Computed values

compound, symmetry, system, functional, remark, result
F-terminated Si(100)-(2×1) (one F per dimer atom), -, "one impact of a neutral 25 eV Ne atom, incident along the surface normal, aim point 0.1 Å from the topmost Si, trajectory 0.59 Å from F (1.5 Å above the top) and 0.10 Å from a top Si, T = 0 K", RPBE on r2SCAN geometries, "not checked against measurements; one trajectory, not a mean", "net impact-induced energy change after slab relaxation, counting departed species at rest and taking the unimpacted slab plus free projectile as zero 3.17 eV"
clean Rh(111) surface, -, "surface Rh atom (bonded to 9 Rh, and to Cl and Ti of the adsorbate; 0.1 Å above the adsorbate-free surface's top heavy atom; one of 2 alike) beside the adsorbed product of the step TiCl3* → TiCl2* + Cl* (earlier: TiCl4 dissociates at its bond to Cl), θ = 1.01 nm⁻²", RPBE ΔSCF on r2SCAN+rVV10 geometries, "its lab check passed, but had no case like this; the product may have lower forms", BE(Rh 3d5/2) relative to the Fermi edge with single-line experimental calibration 306.93 eV; Rh 3d5/2 chemical shift referenced to the substrate's own Rh 3d5/2 line -0.29 eV
diamond-cubic Ge, Fd-3m, "Sb on Ge's site next to interstitial H, at the measured lattice, charge 0, atom: Ge with 1 H at 1.60 Å, 3 Ge at 2.42 Å and 1 Sb at 3.03 Å, 1.6 Å from the defect", PBEsol ΔSCF on r2SCAN geometries, such values missed their lab check; one k-point can split like atoms by about 0.3 eV, Ge 2p XPS chemical shift relative to the defect-free host -0.22 eV
m-HfO2, -, "Tc-for-Hf substitution, charge +2, spin 1/2, about C1 symmetry, nucleus: O with 1 Tc at 1.86 Å and 2 Hf at 2.23 to 2.27 Å, 1.86 Å from the atom with the most spin", HSE06, -, isotropic hyperfine parameter a for ¹⁷O -3.88 MHz; ¹⁷O dipolar hyperfine coupling T (A∥ = a_iso + 2T) -13.6 MHz; ¹⁷O quadrupole coupling constant -5.12 MHz; η_EFG 0.38; net spin within the atom's Voronoi cell 0.060 electrons; integrated s spin density inside the atomic PAW sphere 0.001 electrons
baddeleyite (ZrO2), -, "O_i-Hf_Zr complex, charge +1, spin 1/2, about C1 symmetry, nucleus: Zr with 8 O at 2.10 to 2.30 Å, 2.19 Å from the atom with the most spin", HSE06, this charge is never the stable one, net spin within the atom's Voronoi cell -0.014 electrons; integrated s spin density inside the atomic PAW sphere -0.002 electrons; p-orbital spin population in the atom's PAW sphere -0.001 electrons; d-projected spin magnetization within the atom's PAW sphere -0.010 electrons
zinc-blende GaAs, F-43m, "Cu on Ga's site next to Ga on As's site, charge -2, atom: Cu with 3 As at 2.33 Å and 1 Ga at 2.66 Å, part of the defect", r2SCAN, -, net Bader charge on Cu in the ground state 0.13 e
β-Ga2O3, "C2/m, no. 12", "Br_O, 3-coordinate O site, mean O–Ga bond length 1.91 Å, spin-only moments 0 μB (charge +3) and 1 μB (charge +2)", HSE06, one charge is never the lowest (negative U); from an extrapolated curve; such values missed their lab check, "reorganization energy in charge state +3, from the optimized geometry of charge state +2 2.17 eV; electron–phonon coupling strength (Huang–Rhys factor) in charge state +3, from the geometry of charge state +2 49"
a-InGaZnO4 obtained at a quenching rate of 3 K ps⁻¹, -, "O atom (bonded to 1 In, 1 Ga and 1 Zn; to 2 In, 1 Ga and 1 Zn without the defect; 2.44 Å from the defect) at an O vacancy (charge +2; the missing O was bonded to 1 Ga and 2 Zn; nearest metals Zn at 2.1 Å, Ga at 2.1 Å, Zn at 2.9 Å, In at 2.9 Å and Ga at 3.1 Å)", r2SCAN, such values missed their lab check; a learned potential made the glass; includes a lasting rearrangement of the glass, ¹⁷O NMR quadrupolar coupling parameter C_Q -4.18 MHz; quadrupolar asymmetry 0.83
"Li/Ti co-substituted GaN in the layered hexagonal phase, kept flat, with cation-site fractions of 12.5% and 25%, respectively", -, "no applied stress, one SQS realization with cell contents Ga30Ti12Li6N48", PBEsol, not checked against measurements, energy relative to the wurtzite phase 154.7 meV per formula unit
Pd2Al3, P-3m1, "free-standing 0.52 nm thick (0001) film, 5 atomic layers, both faces Al-terminated and cut 1.02 Å above the next Pd layer", r2SCAN, -, geometry-optimised interlayer separation (layers 1 and 2 from the top) 0.783 Å; geometry-optimised interlayer separation (layers 2 and 3 from the top) 0.900 Å; geometry-optimised interlayer separation (layers 3 and 4 from the top) 0.900 Å
unsupported (001) nanosheet comprising 6 cationic layers of orthorhombic Pca21-Hf0.5Zr0.5O2, -, "polar axis [001], Hf planes alternating with Zr planes, adsorbed F⁻ (positive face) and H⁺ (negative face), each at a coverage of 1 per 26 Å²", r2SCAN on r2SCAN+rVV10 geometries, "not checked against measurements; rough, as the bare film leaves this phase", E_ads per charge pair put on the faces of the bare film by taking up HF (negative if favourable) -0.951 eV
a-InGaO (In:Ga = 1:5), -, "O atom (neighbours Ga at 1.86 Å (which has 4 O), Ga at 1.87 Å (5 O), Ga at 2.09 Å (5 O)), quenched, defect-free, sample ID 3, 1 eV broadening applied, energy calibrant: measured ZnO peak", LAK with a full core hole on r2SCAN geometries, such values missed their lab check; a learned potential made the glass, photon energy at which the O K-edge absorption cross section first reaches 0.25 Mb 532.61 eV; O K-edge XAS centroid (528–548 eV) 538.80 eV; location of the 1st of 3 maxima in the O K-edge absorption cross-section 534.3 eV; O K-edge absorption peak energy (2nd of 3 peaks) 539.8 eV; energy of the 3rd of 3 peaks in the O K-edge XAS spectrum 543.9 eV
TaSi2, P6222, Be migration by the interstitial mechanism, r2SCAN, not checked against measurements, "migration energy along [100] 1.77 eV; barrier to long-range 3D migration 2.26 eV; transition-state solution energy of Be, highest saddle, vs. elemental bulk Be 3.54 eV"
gas-phase abstraction from RuH2(PF3)4 by CH3 to form RuH(PF3)4 and CH4, -, -, r2SCAN-D4//ωB97X-D3(BJ), the same calculation in ωB97M-V missed its lab check on transition metals' reaction enthalpies, enthalpy of reaction at 298 K -106.9 kJ mol⁻¹
gaseous SiHBr(CH3)2, -, -, ωB97X-D3(BJ), -, dipole moment μ 2.36 D
a-InGaO (In:Ga = 1:1), -, "O atom (bonded to 1 In and 2 Ga; 3.11 Å from the defect) at an O vacancy holding one H (charge +1; as H on metal; the missing O was bonded to 1 In and 2 Ga; nearest metals Ga at 1.9 Å, In at 2.2 Å, Ga at 2.4 Å, Ga at 2.9 Å and Ga at 3.5 Å)", r2SCAN, "not checked against measurements; a learned potential made the glass; without the cell's charged background, about 0.2 eV higher per unit of positive charge; with the core hole its sign may differ", "O 1s BE shift (initial state only) vs. mean O BE of the defect-free film 0.67 eV; O 1s binding energy shift in the initial-state approximation, relative to the same atom without the defect 0.22 eV"